Computed values

With PET-OMat-S (machine-learned potential), we obtain for CoPt8 (space group I4/mmm) a stiffness matrix element C44 of 89.04 GPa, a Voigt-Reuss-Hill Poisson ratio ν_VRH of 0.367, a polycrystalline P-wave velocity of 3.990 km/s, a S-wave velocity of the polycrystalline material of 1.827 km/s and an elastic-constant Debye temperature TD of 247.4 K.

Calculations on rhombohedral CsYSe2 (space group No. 160) with PET-OMat-S (machine-learned potential) (remark: without LO-TO splitting) yield a top zone-centre optical mode of 196 1/cm.

Calculations on rhombohedral KZnSH (space group No. 166) with r²SCAN+D3(BJ)-ATM+SOC yield a theoretical bandgap energy of 3.1 eV.

With HSE, we obtain for monoclinic PbZnSe2 (space group No. 8) (constrained to the CdZnSe2 lattice) an average nearest-neighbour interatomic distance of 2.515 Å and a mean distance between the lead site and the 4 closest atoms of 2.948 Å.

With GGA-PBEsol, we obtain for monoclinic Cd2HgSe2Te (space group No. 8) a Hill shear modulus of 13.97 GPa, a Hill Young's modulus EH of 38.15 GPa, a Voigt-Reuss-Hill Poisson ratio ν_VRH of 0.366, a polycrystalline P-wave velocity of 3.185 km/s, a S-wave velocity of the polycrystalline material of 1.465 km/s and an elastic-constant Debye temperature TD of 157.8 K.

With HSE, we obtain for orthorhombic TaPd2 (space group No. 71) (under biaxial strain of -2.25% in the (100) plane, other dimensions fixed) an electronic DOS in a window of about ±0.2 eV centered on the Fermi energy of 0.423 states/eV per atom, a mean magnitude of the group velocity on the Fermi surface of 6.128 10⁵ m/s, an E_strain of 26.55 meV per atom and a half-trace of the in-plane stress tensor (compression negative) of -13.04 GPa.

Calculations on Cs2Li3At5 (space group C2/m) (+2.4% biaxial strain in the (100) plane) with r²SCAN (remark: without LO-TO splitting) yield a top zone-centre optical mode of 276 1/cm.

Calculations on tetragonal IrRhCu2 (space group No. 99) with vdW-DF3-opt1 yield an electronic DOS in a window of about ±0.2 eV centered on the Fermi energy of 0.880 states/eV per atom and a mean magnitude of the group velocity on the Fermi surface of 3.085 10⁵ m/s.

With PBEsol on HSE06 bands + SOC, we obtain for trigonal MgZn2S3 (space group No. 156) a directionally averaged electron mobility at 300 K of 347.0 cm²/Vs, a basal-plane electron mobility at 300 K of 354.9 cm²/Vs, a μe along c at 300 K of 331.2 cm²/Vs, a directionally averaged electron mobility in the plane of the applied strain at T = 300 K of 354.9 cm²/Vs, an electron mobility μe normal to the strain plane at 300 K of 331.2 cm²/Vs and a p-type carrier mobility at 300 K (orientational average) of 21.70 cm²/Vs.

Calculations on CuPt-ordered GaAlAs2 (space group R3m) with LDA yield a formation enthalpy of -0.4 eV per atom.

With GGA-PBEsol, we obtain for Ru5Cu3 (space group P-6m2) (on the lattice of Ru5Pt3) an ab-plane electron-phonon resistivity at 300 K of 13.45 μΩ·cm, an e-ph resistivity at 300 K (I ∥ c) of 29.87 μΩ·cm, an electron-phonon coupling constant λ of 0.483 and an electronic MFP λe (T = 300 K) of 5.013 nm.

Calculations on tetragonal ordered ZnI0.5Br1.5 (space group No. 115) with r²SCAN yield a formation enthalpy of -0.4 eV per atom.

With GGA-PBEsol, we obtain for trigonal Ca2Ni3 (space group No. 164) an electronic DOS in a window of about ±0.2 eV centered on the Fermi energy of 0.852 states/eV per atom, a Hill shear modulus of 23.22 GPa, a Hill Young's modulus EH of 59.11 GPa, a stiffness matrix element C11 of 137.9 GPa, a stiffness matrix element C12 of 45.05 GPa and a stiffness matrix element C13 of 9.34 GPa.

Calculations on rhombohedral ZrSn2S6 (space group No. 148) with HSE06+D3(BJ) yield a softest optical mode frequency at q = 0 (negative if unstable) of 10.70 1/cm.

Calculations on CuGeTe (space group Pmn21) (on the lattice of PdGeTe) with GGA-PBEsol yield an electron-phonon coupling constant λ of 0.665 and an electronic MFP λe (T = 300 K) of 4.750 nm.

Calculations on monoclinic ordered Sn0.25Ge0.75S (space group No. 6) ((001) in-plane biaxial strain of +2.4%) with r²SCAN+rVV10 yield an E_strain of 6.856 meV per atom and a half-trace of the in-plane stress tensor (compression negative) of 1.968 GPa.

With SCAN, we obtain for Ti2CSi MAX phase ((0001) in-plane biaxial strain of +1.5%) (remark: doubtful) an electronic DOS in a window of about ±0.2 eV centered on the Fermi energy of 0.378 states/eV per atom.

With LDA, we obtain for trigonal ordered Cd0.5Hg0.5S (space group No. 156) ((0001) in-plane biaxial strain of +2.4%) an average volume per atom of 25 Å³/atom.

With PET-OMat-S (machine-learned potential), we obtain for trigonal In4N3As (space group No. 156) (uniaxially strained by -1.2% along [0001]) (remark: without LO-TO splitting) a top zone-centre optical mode of 512 1/cm.

Calculations on monoclinic ordered In0.5Al1.5NP (space group No. 8) with HSEsol yield an average volume per atom of 16 Å³/atom.

Calculations on RbAlAsH (space group P3m1) with GGA-PBEsol yield a softest optical mode frequency at q = 0 (negative if unstable) of 82.78 1/cm, an ε∞ (isotropic average) of 6.347 and an isotropically averaged refractive index n(λ → ∞) of 2.519.

Calculations on tetragonal MnFe2Co3 (space group No. 123) (under biaxial strain of +2.4% in the (110) plane, other dimensions fixed) with r²SCAN yield a total magnetic moment per atom of 2.3 μ_B/atom.

With HSE06+BSE, we obtain for SrSiNb2O8 (space group C2/m) an Eb^exc of the direct-exciton ground state of 1.713 eV, a first bright exciton energy EX of 4.904 eV and a n at 589 nm including e–h interaction of 1.881.

Calculations on rhombohedral KAlSe2 (space group No. 166) with GGA-PBEsol yield a stiffness matrix element C13 of 23.05 GPa, a stiffness matrix element C33 of 88.31 GPa, a stiffness matrix element C44 of 25.94 GPa, a Voigt-Reuss-Hill Poisson ratio ν_VRH of 0.253, a polycrystalline P-wave velocity of 4.633 km/s and a S-wave velocity of the polycrystalline material of 2.665 km/s.